Computed values

We ran r²SCAN on Zr<sub>3</sub>Al (Pm-3m) and found that its modulus of rigidity is 59.1 GPa, its Young's modulus (Y) is 149 GPa, its Poisson ratio is 0.26, its density is 5.95 g/cc, its bulk modulus B is 102 GPa and its A^U is 0.66. Measurements on it find a Young's modulus of 135 GPa (L1_2) and a density of 5.971 g/cm³ (X-ray density). We ran r²SCAN+rVV10 on IrVSe<sub>4</sub> (Cm) and found that its modulus of rigidity is 23.1 GPa, its Young's modulus (Y) is 59.1 GPa, its Poisson ratio is 0.28, its density is 7.51 g/cc, its bulk modulus B is 31.3 GPa and its A^U is 7.6. We ran r²SCAN on Er2Fe17C3 (R-3m) and found that its modulus of rigidity is 82.3 GPa, its Young's modulus (Y) is 210 GPa, its Poisson ratio is 0.27, its density is 8.06 g/cc, its bulk modulus B is 155 GPa and its A^U is 0.04. We ran r²SCAN on cubic antiperovskite Mn<sub>3</sub>CuN and found that its modulus of rigidity is 98.6 GPa, its Young's modulus (Y) is 237 GPa, its Poisson ratio is 0.20, its density is 6.60 g/cc, its bulk modulus B is 132 GPa and its A^U is 0.06. We ran r²SCAN on NbW<sub>4</sub>Ir<sub>5</sub> (P4/mmm) and found that its modulus of rigidity is 187 GPa, its Young's modulus (Y) is 474 GPa, its Poisson ratio is 0.27, its density is 19.7 g/cc, its bulk modulus B is 340 GPa and its A^U is 0.72. We ran r²SCAN on AgAlSe2 (R-3m) and found that its modulus of rigidity is 15.5 GPa, its Young's modulus (Y) is 42.8 GPa, its Poisson ratio is 0.39, its density is 5.24 g/cc, its bulk modulus B is 57.8 GPa and its A^U is 80. Experimentally, AgAlSe2 (chalcopyrite, I-42d) has a density of 5.07 g/cm³ (X-ray). We ran r²SCAN on RuRh<sub>2</sub>Al<sub>8</sub> (Immm) and found that its modulus of rigidity is 72.7 GPa, its Young's modulus (Y) is 188 GPa, its Poisson ratio is 0.29, its density is 5.36 g/cc, its bulk modulus B is 148 GPa and its A^U is 0.98. When Pb<sub>2</sub>CdUO<sub>6</sub> (P2<sub>1</sub>/c) is calculated with r²SCAN, the modulus of rigidity is 33.2 GPa, the Young's modulus (Y) is 84.5 GPa, the Poisson ratio is 0.27, the density is 9.28 g/cc, the bulk modulus B is 58.7 GPa and the A^U is 0.41. When Ba2Cu2AlF12 (P-1) is calculated with r²SCAN, the modulus of rigidity is 30.5 GPa, the Young's modulus (Y) is 79.2 GPa, the Poisson ratio is 0.30, the density is 4.97 g/cc, the bulk modulus B is 64.7 GPa and the A^U is 0.64. When Mg<sub>2</sub>RuZn<sub>3</sub> (R-3m) is calculated with r²SCAN, the modulus of rigidity is 49.2 GPa, the Young's modulus (Y) is 127 GPa, the Poisson ratio is 0.29, the density is 6.09 g/cc, the bulk modulus B is 100 GPa and the A^U is 0.50. We ran r²SCAN+U on CrF<sub>3</sub> (R-3c) and found that its modulus of rigidity is 46.8 GPa, its Young's modulus (Y) is 103 GPa, its Poisson ratio is 0.11, its density is 3.90 g/cc, its bulk modulus B is 37.9 GPa and its A^U is 3.2. In the lab, CrF3 (R-3c) shows a density of 3.8 g/cm³ (288 to 298 K) and a bulk modulus of 29.2 GPa. When Ba<sub>2</sub>Pd<sub>3</sub>InGa<sub>4</sub> (P-4m2) is calculated with r²SCAN, the modulus of rigidity is 13.4 GPa, the Young's modulus (Y) is 37.8 GPa, the Poisson ratio is 0.41, the density is 7.36 g/cc, the bulk modulus B is 68.7 GPa and the A^U is 6.3.